B2GP-PLYP-D3(BJ)//ωB97X-D3(BJ) predicts that gaseous RhHF2⁺ (quartet, cation of: difluorohydridorhodium) has a doublet–quartet electronic energy gap (ED − EQ) of 0.41 eV.
B2GP-PLYP-D3(BJ)//ωB97X-D3(BJ) gives gaseous TiCl (name: titanium monochloride) (remark: the doublet is spin-contaminated, so the true gap may differ much) a doublet–quartet electronic energy gap (ED − EQ) of 0.39 eV.
r²SCAN-D4//ωB97X-D3(BJ) predicts that gaseous NiOBr (name: bromooxonickel) (remark: the doublet is spin-contaminated, so the true gap may differ much) has a doublet–quartet electronic energy gap (ED − EQ) of 0.46 eV.
r²SCAN-D4//ωB97X-D3(BJ) predicts that gaseous TaCl3⁻ (quartet, anion of: tantalum trichloride) (remark: a ground state's spin is unsure) has a doublet–quartet electronic energy gap (ED − EQ) of 0.22 eV.
r²SCAN-D4//ωB97X-D3(BJ) gives gaseous Ru(allyl)Br⁺ (quartet, cation of: (allyl)bromoruthenium) (remark: a ground state's spin is unsure) a doublet–quartet electronic energy gap (ED − EQ) of 0.18 eV.
ωB97M-V//ωB97X-D3(BJ) predicts that gaseous IrCl(OH) (name: chloro(hydroxo)iridium) (remark: the doublet is spin-contaminated, so the true gap may differ much) has a doublet–quartet electronic energy gap (ED − EQ) of 0.34 eV.
ωB97M-V//ωB97X-D3(BJ) gives gaseous WCl2(NH2) (name: amidodichlorotungsten) (remark: the doublet is spin-contaminated, so the true gap may differ much) a doublet–quartet electronic energy gap (ED − EQ) of 0.39 eV.
ωB97M-V//ωB97X-D3(BJ) gives gaseous Co(MeCp)H (name: hydrido(methylcyclopentadienyl)cobalt) (remark: the doublet is spin-contaminated, so the true gap may differ much) a doublet–quartet electronic energy gap (ED − EQ) of 0.65 eV.
ωB97M-V//ωB97X-D3(BJ) predicts that gaseous MoCp(NH2)2 (name: diamido(cyclopentadienyl)molybdenum) (remark: a ground state's spin is unsure) has a doublet–quartet electronic energy gap (ED − EQ) of -0.01 eV.
PBE0-D3(BJ)//ωB97X-D3(BJ) predicts that gaseous Ru(NH2)2⁻ (quartet, anion of: diamidoruthenium) (remark: a structure keeps a stray imaginary mode) has a doublet–quartet electronic energy gap (ED − EQ) of 0.26 eV.
r²SCAN-D4//ωB97X-D3(BJ) gives gaseous ReI5⁺ (quartet, rearranged, cation of: rhenium pentaiodide) (remark: the doublet is spin-contaminated, so the true gap may differ much; a ground state's spin is unsure) a doublet–quartet electronic energy gap (ED − EQ) of -0.03 eV.
B2GP-PLYP-D3(BJ)//ωB97X-D3(BJ) gives gaseous Ti(OMe) (name: methoxotitanium) (remark: the doublet is spin-contaminated, so the true gap may differ much; a ground state's spin is unsure) a doublet–quartet electronic energy gap (ED − EQ) of 0.01 eV.
ωB97M-V//ωB97X-D3(BJ) gives gaseous Ti(SH) (name: (sulfanyl)titanium) (remark: the doublet is spin-contaminated, so the true gap may differ much) a doublet–quartet electronic energy gap (ED − EQ) of 0.27 eV.
r²SCAN-D4//ωB97X-D3(BJ) predicts that gaseous MoSCl2⁻ (quartet, anion of: dichlorosulfidomolybdenum) (remark: the doublet is spin-contaminated, so the true gap may differ much) has a doublet–quartet electronic energy gap (ED − EQ) of 0.32 eV.
B2GP-PLYP-D3(BJ)//ωB97X-D3(BJ) gives gaseous MoCpCl⁺ (quartet, cation of: chloro(cyclopentadienyl)molybdenum) (remark: the doublet is spin-contaminated, so the true gap may differ much) a doublet–quartet electronic energy gap (ED − EQ) of 0.55 eV.
r²SCAN-D4//ωB97X-D3(BJ) predicts that gaseous Ru(OAc) (name: (acetato)ruthenium) has a doublet–quartet electronic energy gap (ED − EQ) of 0.40 eV.
r²SCAN-D4//ωB97X-D3(BJ) predicts that gaseous VO(OMe)⁻ (quartet, anion of: methoxooxovanadium) (remark: the doublet is spin-contaminated, so the true gap may differ much) has a doublet–quartet electronic energy gap (ED − EQ) of 0.40 eV.
ωB97M-V//ωB97X-D3(BJ) predicts that gaseous Nb(NH2)2 (name: diamidoniobium) (remark: the doublet is spin-contaminated, so the true gap may differ much) has a doublet–quartet electronic energy gap (ED − EQ) of 0.31 eV.
r²SCAN-D4//ωB97X-D3(BJ) gives gaseous VO(NH2)⁻ (quartet, anion of: amidooxovanadium) (remark: the doublet is spin-contaminated, so the true gap may differ much) a doublet–quartet electronic energy gap (ED − EQ) of 0.38 eV.
ωB97M-V//ωB97X-D3(BJ) gives gaseous MoCp2(OH)2⁻ (quartet, rearranged, anion of: bis(cyclopentadienyl)dihydroxomolybdenum) (remark: a ground state's spin is unsure) a doublet–quartet electronic energy gap (ED − EQ) of 0.04 eV.
r²SCAN-D4//ωB97X-D3(BJ) gives gaseous MoCp2F2⁻ (quartet, rearranged, anion of: bis(cyclopentadienyl)difluoromolybdenum) a doublet–quartet electronic energy gap (ED − EQ) of 0.25 eV.
r²SCAN-D4//ωB97X-D3(BJ) gives gaseous TiCpH⁻ (quartet, anion of: (cyclopentadienyl)hydridotitanium) (remark: the doublet is spin-contaminated, so the true gap may differ much; a ground state's spin is unsure; more diffuse functions might bind the anion more) a doublet–quartet electronic energy gap (ED − EQ) of 0.28 eV.
B2GP-PLYP-D3(BJ)//ωB97X-D3(BJ) predicts that gaseous Fe(CO)3(NCMe)⁺ (quartet, cation of: (acetonitrile)tricarbonyliron) (remark: a ground state's spin is unsure) has a doublet–quartet electronic energy gap (ED − EQ) of -0.13 eV.
PBE0-D3(BJ)//ωB97X-D3(BJ) gives gaseous MoO(OH) (name: hydroxooxomolybdenum) (remark: the doublet is spin-contaminated, so the true gap may differ much) a doublet–quartet electronic energy gap (ED − EQ) of 0.59 eV.